First-principles data

crystal & space group & system & theory & remark & activation energy of diffusion at a fixed vacancy concentration [eV] \\
\hline
NiAl & Pm-3m & Mo migration by the vacancy mechanism, on Ni's site, paired with a vacancy of Ni & optB86b-vdW on r2SCAN geometries & the same calculation in r2SCAN missed its lab check; an upper bound & 2.40 \\
ruthenium aluminide & Pm-3m, cubic & Fe diffusion via vacancies, on the Al sublattice, in a pair with one Al vacancy & RPBE on r2SCAN geometries & the same calculation in r2SCAN missed its lab check; the vacancy wasn't relaxed in its final electronic state & 3.58 \\
tungsten disilicide & I4/mmm, tetragonal & Mo diffusion via vacancies, on the W sublattice, in a pair with one W vacancy & optB86b-vdW on r2SCAN geometries & the same calculation in r2SCAN missed its lab check; may not be converged with the cell's size; a structure wasn't relaxed in its final electronic state; an upper bound & 6.64 \\